Within r2SCAN meta-GGA, tetragonal Rh2WO6 (P42/mnm) is found to have an E_form of -1.5 eV atom⁻¹. Within r2SCAN meta-GGA, the (Al_Zr–Y_Zr) defect complex in m-ZrO2 is found to have a metastable charge-state transition level (-/2-) referenced to the VBM of 0.63 eV.